DFT results

We ran DFT (PBEsol) on Ta3Fe (Pm-3n) and found that its Poisson's ratio (Voigt–Reuss–Hill average) is 0.312, its longitudinal sound speed in the polycrystalline material is 4.822 km/s, its polycrystalline shear wave velocity is 2.521 km/s and its elastic-constant Debye temperature TD is 334.3 K.
We ran PET-OMat-S (machine-learned potential) on TiMnPtIn (F-43m) and found that its isotropic shear modulus μ (Hill approximation) is 46.86 GPa, its E_VRH is 125.8 GPa, its elastic constant C11 is 162.5 GPa, its elastic constant C12 is 117.5 GPa, its elastic constant C44 is 76.17 GPa and its Poisson's ratio (Voigt–Reuss–Hill average) is 0.342.
We ran HSE06 hybrid DFT on CuAgCdSiSe2Te2 (Ama2) and found that its calculated Eg is 1.02 eV.
We ran PBEsol+DMFT on MgNiPtIn (P4/mmm) and found that its largest lasting magnetic moment of any d shell in the paramagnetic regime is 0.073 μ_B, its max. instantaneous d moment is 0.911 μ_B and its QP mass enhancement is 1.196.